Computed values

PBEsol predicts that Sc2N in No. 141 (remark: without LO-TO splitting) has a highest phonon wavenumber at q = 0 (without LO–TO splitting) of 481 cm^-1.